| Compound | System | Functional | Remark | Result |
|---|---|---|---|---|
| MeNH2 adsorbed on Si(100)-(2×1), with one Cl on each dimer atom | not dissociated, surface concentration 0.85E14 cm-2 | r2SCAN+rVV10 | - | deformation energy of the surface 1.57 eV; deformation energy of the adsorbate 0.05 eV; interaction energy of the deformed adsorbate and surface -2.02 eV; nonlocal dispersion term of the adsorption energy -0.29 eV |
| β-Si3N4(0001) with 6.0 NH2 and 6.0 NH per nm² | surface N atom (bonded to 2 H and Si, and to Hf of the adsorbate; donating 2 H bonds to N; level with the adsorbate-free surface's top heavy atom; one of 2 alike) beside the adsorbed product of the step Hf-N-H* + AlMe3 → Hf-N-AlMe2* + CH4 (earlier: HfCl4 binds at N-H and loses Cl as HCl, then NH3 replaces the grafted group's Cl with NH2, releasing HCl (three times)), coverage 0.67 per nm² | r2SCAN ΔSCF on r2SCAN+rVV10 geometries | its lab check passed, but had no case like this; the product may have lower forms | core-level N 1s binding energy (from the vacuum level of the adsorbate-free surface, calibrated to one measured line) 401.90 eV; core-level N 1s binding-energy shift (relative to the substrate's own line) 1.48 eV; initial-state part of the N 1s shift (relative to the substrate's own line) 0.82 eV; final-state (screening) part of the N 1s shift (relative to the substrate's own line) 0.66 eV |